Simulation summary

Crystal, Space group, Functional, Remark, Mixing enthalpy with respect to Pm-3m Mn4N and Pm-3m Fe4N [meV atom⁻¹], Hill-averaged Poisson ratio, Longitudinal sound speed in the polycrystalline material [km s⁻¹], Transverse wave speed c_T in a polycrystalline solid [km s⁻¹], θ_D from elastic constants [K]
Mn5Fe3N2, I4/mmm, GGA-PBEsol, doubtful, 17.18, 0.246, 7.493, 4.352, 670.6